Calculated properties

## monoclinic hafnia in P2_1/c, #14, Hf_{i}, net magnetization 1 μB (q = +1), 0 μB (q = 0), metastable geometry for q = +1
HSE06 hybrid DFT results
remark: such energies were too low in their lab check
vertical transition energy for radiative electron capture, initial charge state +1: 0.36 eV
vertical photoionization energy for electron emission from charge state 0: 1.84 eV

## wurtzite aluminum nitride, Ge_{N}, spin magnetic moments of 2 and 1 μB in charge states +1 and 0, respectively
HSE06 hybrid DFT results
remark: such energies were too low in their lab check
vertical transition energy for radiative electron capture, initial charge state +1: 2.46 eV
vertical photoionization energy for electron emission from charge state 0: 4.03 eV
Eem for hole capture at q = 0 (vertical, if radiative): 1.57 eV
vertical absorption energy for exciting a valence band electron to the defect at charge +1: 3.13 eV